Compound	Space group	System	Theory	Result
(112̄3)-oriented hexagonal Au₂Bi₃ surface	No. 194	-	r2SCAN+rVV10	E_surf 0.64 J m⁻²
trigonal Ag₅B₂Zr₂	No. 164	spin-orbit: if heavy	phonons alone in r2SCAN, at 300 K	phonon contribution to the electrical resistivity at 300 K at the r2SCAN level, with any spin-orbit coupling (SOC) correction included 16.53 μΩ-cm; r2SCAN electron mean free path at 300 K, including any spin-orbit correction 11.1 nm
cubic As₄Ba₄Pd₃Si₁₆	No. 218	-	DFT (r2SCAN)	rigidity modulus 54 GPa; Young's modulus 132 GPa
Zn4SiO6	P21	-	DFT (r2SCAN)	static k value 7.2
CsAu2	Pmma	-	r2SCAN, from the optical spectrum	intraband plasma energy ħω_p 4.57 eV
monoclinic BiF₁₀OY₃	No. 6	-	DFT (r2SCAN)	computed minimum direct band gap 4.01 eV
rhombohedral COs₇V₂	No. 160	-	DFT (r2SCAN)	ρ_calc 18.56 g cm⁻³; cohesive energy of the solid 7.55 eV/atom; D(E_F) 0.52 per eV per atom
hexagonal Al₃C₃Sc	No. 194	-	r2SCAN+rVV10	magnetization M 0.00 μ_B/atom